Calculated properties

1. YRh2Ir3 [P6/mmm]: r2SCAN meta-GGA width of the hyperbolic region 0.00 eV, ⟨ε$_2$^inter⟩ (800–2500 nm) 65
2. Bi$_2$LiO$_6$Pd [R3]: HSE06 hybrid DFT calculated E$_{gap}$ 1.16 eV
3. La$_2$Pd$_4$Sb$_3$Zn [P$\bar{4}$m2]: r2SCAN meta-GGA 5d orbital population per La atom (occupied states) 2.2, mean energy of the filled lanthanum 5d states measured from the Fermi level -2.36 eV, 4f orbital population per La atom (occupied states) 0.2, mean energy of the filled lanthanum 4f states measured from the Fermi level -1.80 eV, 4d orbital population per Pd atom (occupied states) 9.4, mean energy of the filled palladium 4d states measured from the Fermi level -3.44 eV
4. Co3Pd4 [C2/m]: r2SCAN meta-GGA Co 3d projected DOS at the Fermi level (states/eV per Co atom) 0.89, Pd 4d projected DOS at the Fermi level (states/eV per Pd atom) 0.36
5. Co$_6$Ti$_5$Zn [Immm]: r2SCAN meta-GGA avg. Bader vol. (Ti) 9.6 Å³, avg. Bader vol. (Co) 15.7 Å³, avg. Bader vol. (Zn) 13.1 Å³
6. dicalcium silicide (Ca$_2$Si) [P6$_3$/mmc]: r2SCAN meta-GGA Ca 3d projected DOS at the Fermi level (states/eV per Ca atom) 0.065, Si 3p projected DOS at the Fermi level (states/eV per Si atom) 0.030
7. Br$_6$CrSc [P$\bar{3}$1c]: r2SCAN+U+rVV10 effective mass of electrons in the (001) plane 15 m0
8. RhSc$_3$ [Pnma]: r2SCAN meta-GGA total magnetic moment per atom 0.00 Bohr magnetons per atom
9. CdSe$_3$Zn$_2$ [Cc]: r2SCAN+rVV10 ⟨q$_{Bader}$⟩(Cd) 0.80 e, ⟨q$_{Bader}$⟩(Zn) 0.83 e, ⟨q$_{Bader}$⟩(Se) -0.82 e
10. BaMgTe2O7 [Ama2]: r2SCAN meta-GGA VB1–VB2 splitting 0.14 eV
11. Ba3Pt [Cmcm]: r2SCAN+rVV10 ε$_2$ at 0.5 eV excluding the intraband (Drude) term 55, ε$_2$ at 0.75 eV excluding the intraband (Drude) term 37, ε$_2$ at 1 eV excluding the intraband (Drude) term 21, ε$_2$ at 1.25 eV excluding the intraband (Drude) term 19, ε$_2$ at 1.5 eV excluding the intraband (Drude) term 19, ε$_2$ at 2 eV excluding the intraband (Drude) term 9.4
12. Al$_2$FeZn [P4/mmm]: r2SCAN meta-GGA unscreened Drude plasma frequency ħω_p 4.42 eV, lowest unscreened intraband plasma energy over electric-field directions 4.08 eV, lowest plasmon excitation energy 17.93 eV, solar absorptance α$_s$ (opaque) 40 %, visible transmittance T$_{vis}$ at a film thickness of 10 nm 19 %, width of the hyperbolic region 0.00 eV
13. Au$_2$Cu$_3$Sc$_4$ [C2/m]: r2SCAN meta-GGA DOS at E$_F$ 0.58 per eV per atom
14. Cu2RhO2(SeO4) [C2/c]: r2SCAN meta-GGA (remark: metallic, and in good metals electrons carry most of the heat) Pugh ratio (K/G) 3.81, longitudinal sound velocity 5.59 km s⁻¹, shear wave velocity 2.47 km s⁻¹, Debye velocity 2.78 km s⁻¹, Debye temp. 372 K, minimum phonon thermal conductivity 1.2 W m-1 K-1
15. cubic Laves phase HoIr$_2$: r2SCAN meta-GGA Ho 5d projected DOS at the Fermi level (states/eV per Ho atom) 0.41, Ir 5d projected DOS at the Fermi level (states/eV per Ir atom) 0.50
16. CrPaO4 [Pbcn]: r2SCAN+U shifted to the HSE06 gap refractive index n (λ → ∞) 2.14, high-frequency dielectric constant 4.60, refractive index at 589 nm 2.20, birefringence in the long-wavelength limit 0.066, birefringence Δn at 589 nm 0.071, reciprocal dispersive power 30
17. Ni$_5$Se$_8$ [F$\bar{4}$3m]: r2SCAN meta-GGA plasma energy ħω_p 2.94 eV, rms Fermi velocity ⟨v_F²⟩^(1/2) 3.35 ×10⁵ m/s, electrical resistivity times electron MFP 20.8 ×10⁻¹⁶ Ω m²
18. AgAsS [Pnma]: HSE06 hybrid DFT calculated E$_{gap}$ 0.60 eV
19. C$_{12}$H$_{12}$N$_2$O$_2$S$_2$ [P$\bar{1}$]: r2SCAN+rVV10 ΔE$_f$ -0.15 eV per atom
20. KTi3F9 [C2]: HSE06 hybrid DFT calculated E$_{gap}$ 0.00 eV
21. gold(I) iodide (AuI) [Cmme]: r2SCAN+rVV10 EFG tensor eigenvalue V$_{zz}$ for I -60.7 ×10²¹ V/m², electric field gradient asymmetry η at the iodine nucleus 0.86, I quadrupolar coupling constant C$_Q$ (absolute value) 1010 MHz, maximum iodine nuclear quadrupole resonance (NQR) frequency 273 MHz
22. tantalum diantimonide (TaSb$_2$) [I4/mcm]: r2SCAN meta-GGA plasma energy ħω_p 4.25 eV, rms Fermi velocity ⟨v_F²⟩^(1/2) 5.02 ×10⁵ m/s, electrical resistivity times electron MFP 15.1 ×10⁻¹⁶ Ω m², ω$_p$,min 3.84 eV, max. plasma freq. 4.96 eV, ρλ product along the best axis 10.9 ×10⁻¹⁶ Ω m²
23. Cl$_8$Rb$_3$Tl$_3$Zn [R$\bar{3}$m]: r2SCAN+rVV10 volume per atom 33.8 Å³ per atom
24. Tl8Bi [I4/mmm]: r2SCAN meta-GGA reflectivity at 450 nm 72 %, reflectivity at 550 nm 72 %, reflectivity at 633 nm 73 %, reflectivity at 650 nm 73 %